With r²SCAN, we obtain for monoclinic Sn6PbSi3 [No. 8] (-3% uniaxial strain along [100]) a unit cell dimension a of 22.17 Å, a unit cell dimension b of 4.437 Å, a lattice parameter c of 6.344 Å, a ρ_calc of 5.531 g/cm³, an average nearest-neighbor distance ⟨d_NN⟩ of 2.577 Å and a shortest bond length from Pb to its first coordination sphere of 2.694 Å.

Calculations on tetragonal BaSr2Ti3O9 [No. 123] (+1.5% uniaxial strain along [110]) with PBEsol yield a unit cell dimension a of 3.945 Å, a lattice parameter c of 11.72 Å, a ρ_calc of 5.464 g/cm³, an average nearest-neighbor distance ⟨d_NN⟩ of 2.116 Å, a shortest bond length from Ba to its first coordination sphere of 2.764 Å and a distance from barium to the furthest atom in its first coordination sphere of 2.825 Å.

With PBE+U, we obtain for orthorhombic ScMn2O5 [No. 63] a unit cell dimension a of 3.973 Å, a unit cell dimension b of 9.834 Å and a lattice parameter c of 9.857 Å.

With PBE, we obtain for IrWO5 [Amm2] a unit cell dimension a of 3.799 Å, a unit cell dimension b of 3.961 Å, a lattice parameter c of 12.48 Å, a ρ_calc of 8.065 g/cm³, an average nearest-neighbor distance ⟨d_NN⟩ of 1.907 Å and a shortest bond length from W to its first coordination sphere of 1.803 Å.

Calculations on monoclinic Ca2TiPtO6 [No. 12] (+1% biaxial strain in the (010) plane) with PBEsol yield a unit cell dimension a of 9.985 Å, a unit cell dimension b of 3.043 Å, a lattice parameter c of 7.422 Å, a ρ_calc of 6.174 g/cm³, an average nearest-neighbor distance ⟨d_NN⟩ of 2.056 Å and a shortest bond length from Ti to its first coordination sphere of 1.943 Å.

With PBEsol, we obtain for trigonal HgZnOSe [No. 156] a unit cell dimension a of 3.577 Å, a lattice parameter c of 6.790 Å, a ρ_calc of 7.966 g/cm³ and an average nearest-neighbor distance ⟨d_NN⟩ of 2.234 Å.

Calculations on trigonal InAlPSb [No. 156] (+0.75% biaxial strain in the (11-20) plane) with PBEsol yield a unit cell dimension a of 4.266 Å, a lattice parameter c of 7.019 Å, a ρ_calc of 4.449 g/cm³, an average nearest-neighbor distance ⟨d_NN⟩ of 2.499 Å, a shortest bond length from Sb to its first coordination sphere of 2.641 Å and a distance from antimony to the furthest atom in its first coordination sphere of 2.830 Å.

Calculations on an isolated sheet of NbSnS4 with PBE yield a unit cell dimension a of 3.569 Å, a unit cell dimension b of 6.503 Å, an average nearest-neighbor distance ⟨d_NN⟩ of 2.477 Å and a thickness t measured between outermost atomic centres of 2.940 Å.